First-principles data

[HSE] monoclinic HfO2 (P21/c), cobalt on the hafnium site, charge -2, spin 3/2, about C1 symmetry, nucleus: Co with 6 O at 2.06 to 2.29 Å, part of the defect and with the most spin (remark: not checked against measurements): quadrupole coupling eQVzz/h of ⁵⁹Co = 64.4 MHz, field-gradient asymmetry η = 0.82